Computed values

Ge1 Pb3 Sn2 Te6 in P-3m1 | HSE06 hybrid DFT | calculated min. direct gap: 0.62 eV
Zr2VSi in I4/mmm | r2SCAN meta-GGA | net magnetization: 0.00 μB per atom
NbFe12Co3Be32 in I-4m2 | r2SCAN meta-GGA | cell volume per atom: 8.8 Å3/atom
Fe4 Ga1 Sb1 in P3m1 | r²SCAN+rVV10 | cell volume per atom: 13.4 Å3/atom